Computed values

With r²SCAN+rVV10, we obtain for the thallium silver cadmium selenide TlAgCdSe$_2$ [P$\bar{3}$m1, No. 164] a bulk modulus K of 37 GPa.
Calculations on Ni3Os5 [P-6m2] with DFT-r2SCAN yield a bulk modulus K of 352 GPa.
With r²SCAN+rVV10, we obtain for the cesium scandium titanium oxide CsScTi$_2$O$_6$ [C2/m, No. 12] a bulk modulus K of 76 GPa.
With r²SCAN+rVV10, we obtain for Hg1 Sn1 Te4 Tl2 [C222] a bulk modulus K of 31 GPa.
Calculations on BaTe3 [P-421m] with r²SCAN+rVV10 yield a bulk modulus K of 29 GPa.
With DFT-r2SCAN, we obtain for Ca$_2$P$_2$S$_6$ [P2$_1$/c, No. 14] a bulk modulus K of 37 GPa.
With r²SCAN+rVV10, we obtain for the strontium mercury silicide SrHgSi [P6$_3$/mmc, No. 194] a bulk modulus K of 54 GPa.
Calculations on Al1 Fe1 O8 P2 [No. 5] with DFT-r2SCAN yield a bulk modulus K of 10 GPa.
With DFT-PBE, we obtain for RhPb [P6/mmm] a bulk modulus K of 110 GPa.
With DFT-r2SCAN, we obtain for CrH$_2$IO$_6$ [P1, No. 1] a bulk modulus K of 90 GPa.
Calculations on B1 Ni3 Zn1 [Pm$\bar{3}$m] with DFT-r2SCAN yield a bulk modulus K of 186 GPa.
Calculations on the lutetium molybdenum silicide Lu$_2$Mo$_3$Si$_4$ [P2$_1$/c, No. 14] with DFT-PBE yield a bulk modulus K of 163 GPa.
With r²SCAN+rVV10, we obtain for the potassium niobium vanadium oxide KNbV$_2$O$_8$ [Pnma, No. 62] a bulk modulus K of 74 GPa.
Calculations on the potassium lithium barium telluride KLi$_2$BaTe$_4$ [I4mm, No. 107] with DFT-r2SCAN yield a bulk modulus K of 26 GPa.
With r²SCAN+rVV10, we obtain for the potassium gold bromide KAuBr$_2$ [P2$_1$/c, No. 14] a bulk modulus K of 15 GPa.
With r²SCAN+rVV10, we obtain for Ag$_2$Sr$_4$C$_6$Se$_5$ [P321, No. 150] a bulk modulus K of 68 GPa.